r2SCAN+rVV10 run on a shorted capacitor of tetragonal (P4mm) PbZr0.5Ti0.5O3 (001) between Cr(001) electrodes, 17 cation planes thick, ending in PbO, ordered alloy, bcc Cr strained to fit the film, abrupt single-domain model (remark: not checked against measurements; sensitive to spin; a band edge is near the Fermi level in r2SCAN+rVV10, so carriers may spill into the film) finished: displacement field D in the middle of the film = 86.9 μC cm⁻²